Computed values

* monoclinic TaIrSe4 (#8): r2SCAN+rVV10 V_zz(Ir) 12.1 ×10²¹ V/m², η_Q(Ir) 0.47, magnitude of C_Q(Ir) 239 MHz, highest ν_NQR(Ir) 124 MHz
* orthorhombic RbAuH (#65): r2SCAN+rVV10 V_zz(Au) -92.2 ×10²¹ V/m², η_Q(Au) 0.11
* monoclinic Ni5PtTe12 (#12): r2SCAN+rVV10 V_zz(Pt) 6.77 ×10²¹ V/m², η_Q(Pt) 0.03
* corderoite (Hg3S2Cl2): r2SCAN+rVV10 V_zz(Hg) -52.9 ×10²¹ V/m², η_Q(Hg) 0.15, magnitude of C_Q(Hg) 495 MHz, highest ν_NQR(Hg) 248 MHz
* tetragonal CrMn2Ir (#123): DFT-r2SCAN V_zz(Ir) 12.5 ×10²¹ V/m², η_Q(Ir) 0.00, magnitude of C_Q(Ir) 246 MHz, highest ν_NQR(Ir) 123 MHz
* monoclinic Pd4Au2Zn3 (#12): DFT-r2SCAN V_zz(Au) -1.99 ×10²¹ V/m², η_Q(Au) 0.37, magnitude of C_Q(Au) 26.3 MHz, highest ν_NQR(Au) 13.4 MHz
* tetragonal VPt6Ag (#123): DFT-r2SCAN V_zz(V) -0.59 ×10²¹ V/m², magnitude of C_Q(V) 0.748 MHz, highest ν_NQR(V) 0.160 MHz
* triclinic CsHg2TiI8 (#2): r2SCAN+U+rVV10 V_zz(Hg) 23.7 ×10²¹ V/m², η_Q(Hg) 0.89